Within DFT (PBE), La4Zr3O12 in No. 148 is found to have a conduction-band effective mass of 1.71 mₑ.
ordered NaAgSe0.25S0.25Te0.5 in No. 107 (+3.6% biaxial strain in the (001) plane) was studied in HSE06@PBE, where its calculated band gap Eg equals 0.95 eV.